{"formula": "La4PtO8", "sg": "Cmmm", "case": "on the lattice of La4NiO8", "xc": "PBE0", "theoretical Eg (direct) [eV]": 4.271}
{"formula": "C3Se8", "sg": "P-1, no. 2", "case": "P = 1 GPa", "xc": "HSE06+D3(BJ)", "theoretical Eg (direct) [eV]": 1.994}
{"formula": "Ga2In3P3Sb2", "sg": "Imm2, no. 44", "xc": "SCAN0", "theoretical Eg (direct) [eV]": 1.172}
{"formula": "W2HfO8", "sg": "P-3m1, no. 164", "xc": "LDA", "theoretical Eg (direct) [eV]": 3.642}
{"formula": "AuAgLi8Br6", "sg": "Immm, no. 71", "xc": "HSE06", "theoretical Eg (direct) [eV]": 1.276}
{"formula": "Zr3HfS3Se5", "sg": "Cm, no. 8", "xc": "HSE06+D3(BJ)", "theoretical Eg (direct) [eV]": 1.225}
{"formula": "Li2CdSiTe4", "sg": "I-42m", "case": "-2.25% uniaxial strain along [001]", "xc": "B3LYP", "theoretical Eg (direct) [eV]": 2.398}
{"formula": "C20H12Cl2N4O4", "sg": "Cc", "xc": "LDA", "theoretical Eg (direct) [eV]": 1.367}
{"formula": "beta-PbO2", "sg": "P42/mnm, no. 136", "case": "(110) biaxial strain, ε = +0.5%", "xc": "HSE12s", "remark": "doubtful: the gap is so narrow that the bands may be crossed or inverted", "theoretical Eg (direct) [eV]": 0.350}
{"formula": "PbFI", "case": "atomically thin sheet, uniaxial strain of -1% in the sheet plane, transverse to the shortest primitive vector", "xc": "N12-SX", "theoretical Eg (direct) [eV]": 3.725, "energy relative to the unstrained structure [meV per atom]": 0.646, "2D uniaxial stress σ (positive in tension) [N/m]": -0.449}
{"formula": "BiLuBa2O6", "sg": "R-3, no. 148", "xc": "HSE06", "theoretical Eg (direct) [eV]": 3.700}
{"formula": "C8O4Se2", "sg": "Pnnm, no. 58", "case": "P = 2 GPa", "xc": "LDA", "theoretical Eg (direct) [eV]": 0.949}
{"formula": "Zr3HfY4O14", "sg": "R-3m, no. 166", "case": "(0001) biaxial strain, ε = +1.5%", "xc": "WC", "theoretical Eg (direct) [eV]": 2.914}
{"formula": "CdAs2", "sg": "I4122", "case": "-1% biaxial strain in the (110) plane", "xc": "LDA", "theoretical Eg (direct) [eV]": 0.860}
{"formula": "Al5InAs4P2", "sg": "P3m1, no. 156", "case": "P = 4 GPa", "xc": "HSE06", "theoretical Eg (direct) [eV]": 2.628, "median optical excitation energy [eV]": 5.596}
{"formula": "PbLaAlS4", "sg": "P21/m", "xc": "vdW-DF-C09", "theoretical Eg (direct) [eV]": 2.196}
{"formula": "SnZr4S10", "sg": "C2/m, no. 12", "xc": "rev-vdW-DF2", "theoretical Eg (direct) [eV]": 1.025}
{"formula": "SrGaAlS4", "sg": "P4/nbm", "xc": "N12", "theoretical Eg (direct) [eV]": 3.035}
{"formula": "ullmannite-type BiIrSe", "case": "uniaxial strain ε = +0.8% along [111]", "xc": "LDA", "theoretical Eg (direct) [eV]": 1.026}
{"formula": "LuOBr", "sg": "Pmmn", "xc": "HSE06+D3(BJ)", "theoretical Eg (direct) [eV]": 5.807, "directional harmonic mean hole mass ⟨1/mh*⟩⁻¹ [m_e]": 1.608}
{"formula": "SnZnCu2S4", "sg": "I-42m, no. 121", "case": "uniaxial strain ε = +2.25% along [110]", "xc": "LDA", "remark": "doubtful: the gap is so narrow that the bands may be crossed or inverted", "theoretical Eg (direct) [eV]": 0.072}
{"formula": "BeSe", "sg": "P63/mmc, no. 194", "case": "P = 4 GPa", "xc": "evGW0@r2SCAN", "theoretical Eg (direct) [eV]": 3.584, "expt.": "BeSe (zincblende, F-43m) at ambient pressure: smallest direct gap = 5.5 eV (direct gap at zone centre)"}
{"formula": "BaAg2SiSe2Te2", "sg": "Fmm2", "xc": "HSE12s", "theoretical Eg (direct) [eV]": 1.441}
{"formula": "fluorite-type SnO2", "sg": "Fm-3m", "xc": "rSCAN", "theoretical Eg (direct) [eV]": 2.209, "expt.": "SnO2 (rutile, P42/mnm): band gap = 3.7 eV (0 K)"}
{"formula": "C3H5N9", "sg": "P-1", "case": "at 3 GPa", "xc": "LDA", "theoretical Eg (direct) [eV]": 3.041}
{"formula": "Sn5S2Se2Te", "sg": "R3m, no. 160", "xc": "HSE06", "theoretical Eg (direct) [eV]": 0.330}
{"formula": "K2NiF4-type Ca2GeO4", "case": "(001) biaxial strain, ε = -1.5%", "xc": "B1WC", "theoretical Eg (direct) [eV]": 5.519}
{"formula": "Al3Ga2InAs6", "sg": "P3m1, no. 156", "xc": "HSE06", "theoretical Eg (direct) [eV]": 1.133}
{"formula": "Ba2SeH2", "sg": "I4/mmm, no. 139", "case": "uniaxial strain ε = -0.8% along [100]", "xc": "r2SCAN", "theoretical Eg (direct) [eV]": 2.469}
{"formula": "Pb4SnSe5", "sg": "R-3m", "xc": "WC", "theoretical Eg (direct) [eV]": 0.178}
{"formula": "CH3N3O2Se", "sg": "P-1, no. 2", "xc": "HSE06+D3", "theoretical Eg (direct) [eV]": 5.206}
{"formula": "GaAu2AsSe4", "sg": "I-4, no. 82", "xc": "AM05", "theoretical Eg (direct) [eV]": 0.771}